1. alpha-quartz silica in P3221, No. 154, pair made of an Al-on-Si substitution and a C-on-Si substitution (Al(Si)–C(Si)), charge 0, C1 symmetry, atom: the defect's C, with 3 O as neighbours: r2SCAN single-atom spring constant k_max along the stiffest direction with all other atoms clamped 84.6 eV/Å², on-site IFC (intermediate axis, other atoms fixed) 63.8 eV/Å², on-site force constant along the softest direction (all other atoms fixed) 21.2 eV/Å²
2. 4H-silicon carbide, pair made of the H interstitial and the N interstitial (H(i)–N(i)), 4H polytype, charge 0, Cs symmetry, atom: the defect's N, with 1 C and 2 Si as neighbours: r2SCAN single-atom spring constant k_max along the stiffest direction with all other atoms clamped 59.1 eV/Å², on-site IFC (intermediate axis, other atoms fixed) 42.2 eV/Å², on-site force constant along the softest direction (all other atoms fixed) 5.60 eV/Å²
3. monoclinic HfO2 in P21/c, Si on Hf's site next to Sn on Hf's site, charge +1, C1 symmetry, atom: the defect's Si, with 4 O as neighbours: r2SCAN single-atom spring constant k_max along the stiffest direction with all other atoms clamped 44.9 eV/Å², on-site IFC (intermediate axis, other atoms fixed) 38.3 eV/Å², on-site force constant along the softest direction (all other atoms fixed) 26.4 eV/Å²
4. theta-Al2O3 in C2/m, N on O's site next to a vacancy of Al, charge +3, at a 3-fold site of O, Cs symmetry, atom: the defect's N, with 3 O as neighbours: r2SCAN single-atom spring constant k_max along the stiffest direction with all other atoms clamped 49.5 eV/Å², on-site IFC (intermediate axis, other atoms fixed) 41.6 eV/Å², on-site force constant along the softest direction (all other atoms fixed) 17.5 eV/Å²
5. diamond cubic Si in Fd-3m, C on Si's site next to interstitial Co, charge 0, C2v symmetry, atom: the defect's C, with 4 Si as neighbours: r2SCAN (remark: further local modes may be missing) single-atom spring constant k_max along the stiffest direction with all other atoms clamped 15.3 eV/Å², on-site IFC (intermediate axis, other atoms fixed) 14.8 eV/Å², on-site force constant along the softest direction (all other atoms fixed) 13.3 eV/Å²